DFT results

Task: estimate the MS0 result for the (010) face of Ag2SiTe3 (space group Cc) (19.9-Å-thick slab).
Answer: E_vac − E_CBM 4.4 eV

Task: estimate the LDA result for the (100) face of ordered InP0.5As0.5 (space group Pmn2_1) (10.6-Å-thick slab).
Answer: E_vac − E_CBM 4.4 eV

Q: What does GGA-PBEsol give for the (010) face of α-Li2IrO3 (8.4-Å-thick slab)?
A: The E_vac − E_CBM is 5.1 eV.

Q: What does r²SCAN give for the (11-20) face of RbK2I3 (space group P-3m1) (12.6-Å-thick slab)?
A: The E_vac − E_CBM is 1.4 eV.

Task: estimate the GGA-PBEsol result for the (010) face of Ca2CdAs2 (space group Cmc2_1) (16.2-Å-thick slab).
Answer: E_vac − E_CBM 2.7 eV

Task: estimate the GGA-PBEsol result for the (001) surface of ZnWO4 (space group P21/c) (10.3 Å film).
Answer: E_vac − E_CBM 5.1 eV

Q: What does PBEsol+U give for the (001) surface of SrV2O6 (space group C2/c) (8.4 Å film)?
A: The E_vac − E_CBM is 3.4 eV.

Q: What does HSE give for the (010) face of CsRbO2Cl (space group Cm) (9.7-Å-thick slab) (remark: doubtful)?
A: The E_vac − E_CBM is 4.1 eV.

Task: estimate the GGA-PBEsol result for the (100) surface of BeCd2SeTe2 (space group Imm2) (8.4 Å film).
Answer: E_vac − E_CBM 3.8 eV

Task: estimate the r²SCAN result for the (001) face of Y6NiBr10 (space group P-1) (8.3-Å-thick slab).
Answer: E_vac − E_CBM 3.2 eV

Q: What does optB86b-vdW give for the (010) face of CdHgZnSe3 (space group Cm) (10.5-Å-thick slab)?
A: The E_vac − E_CBM is 4.7 eV.

Task: estimate the HISS+SOC result for the (010) face of CaMg5Se6 (space group C2/m) (17.6-Å-thick slab).
Answer: E_vac − E_CBM 3.6 eV

Task: estimate the GGA-PBEsol result for the (11-20) surface of MgCd4S2Te3 (space group R3m) (4.4 Å film).
Answer: E_vac − E_CBM 3.5 eV

Q: What does sX-LDA give for the (010) face of CsHgFCl2 (space group P2_1/m) (9.0-Å-thick slab) (remark: doubtful: the cells may differ in a second way, such as a distortion that only some of them made, so their differences needn't come from the stated change)?
A: The E_vac − E_CBM is 3.4 eV.

Task: estimate the SG4 result for a 2D form of BiNO4 (space group Aem2) (1 ML).
Answer: E_vac − E_CBM 5.2 eV

Task: estimate the HSE result for the (110) face of Cs2Hg3Ge2S8 (space group P-1) (8.0-Å-thick slab).
Answer: E_vac − E_CBM 3.3 eV

Task: estimate the GGA-PBEsol result for the (001) surface of NaAsS2 (space group C2/c) (8.2 Å film).
Answer: E_vac − E_CBM 4.1 eV

Q: What does optPBE-vdW give for a 2D form of YClBr2 (space group C2/m) (1 ML)?
A: The E_vac − E_CBM is 3.6 eV.

Task: estimate the HSE result for the (110) face of ordered Cd0.5Hg0.5S (space group I-42d) (4.1-Å-thick slab).
Answer: E_vac − E_CBM 3.8 eV

Q: What does GGA-PBEsol give for a 2D form of YPSe4?
A: The E_vac − E_CBM is 4.5 eV.

Task: estimate the GGA-PBEsol result for the (110) face of SnGe2Se2Te (space group Cmc2_1) (5.7-Å-thick slab).
Answer: E_vac − E_CBM 3.5 eV

Task: estimate the LDA result for the (11-20) face of CaGeO3 (space group R-3) (10.3-Å-thick slab).
Answer: E_vac − E_CBM 3.2 eV

Task: estimate the mTASK result for a 2D form of GaAlS3.
Answer: E_vac − E_CBM 2.8 eV

Q: What does r²SCAN give for the (010) face of BaWN3 (space group C2/m) (7.7-Å-thick slab)?
A: The E_vac − E_CBM is 1.7 eV.

Q: What does r²SCAN+D3(BJ) give for a 2D form of In3Ga3S2Te4 (space group Cm) (3 monolayers)?
A: The E_vac − E_CBM is 4.1 eV.

Task: estimate the r²SCAN+D4 result for a 2D form of PH4I (space group P4/nmm) (2 monolayers).
Answer: E_vac − E_CBM 3.2 eV

Q: What does GGA-PBEsol give for the (001) face of RhAsS (space group P2_13) (5.8-Å-thick slab)?
A: The E_vac − E_CBM is 4.7 eV.

Task: estimate the rev-vdW-DF2 result for a 2D form of LiCdI3 (space group C2/m) (2 monolayers).
Answer: E_vac − E_CBM 3.9 eV

Task: estimate the HSE result for the (001) surface of Ba3SiO (space group Pnma) (7.4 Å film).
Answer: E_vac − E_CBM 1.4 eV

Task: estimate the HSE result for the (11-20) surface of InGa3PAs3 (space group R3m) (6.1 Å film).
Answer: E_vac − E_CBM 4.5 eV

Task: estimate the HISS result for a 2D form of tetragonal H4NI (1 ML).
Answer: E_vac − E_CBM 2.0 eV

Q: What does HISS give for the (11-20) surface of NaNiO6I (space group P312) (9.9 Å film)?
A: The E_vac − E_CBM is 6.1 eV.